formula  symmetry  theory  net magnetic moment μ [μB/atom]
FeB4  Pnnm  PBE  0.00